Simulation summary

According to DD-RSH-CAM, interstitial H in luzonite Ga3AlAs4 [P-43m] (an ordered alloy) has a d$_{NN}$(H–As) at q = +1 of 1.51 Å and a d$_{NN}$(H–Al) at q = -1 of 1.70 Å.